Crystal & Case & Method & Remark & Mo 3d5/2 binding energy (referenced to the Fermi level, calibrated to one measured line) [eV] & Mo 3d5/2 BE shift from the substrate signal [eV] \\
\hline
Mo(110), with half a layer of O in threefold hollows (2×1) & surface Mo atom (bonded to 2 O and 10 Mo, and to C of the adsorbate; 1.1 Å below the adsorbate-free surface's top heavy atom) beside intact adsorbed CF2, coverage 0.89 per nm² & RPBE ΔSCF on r²SCAN+rVV10 geometries & its lab check passed, but had no case like this & 228.06 & 0.16 \\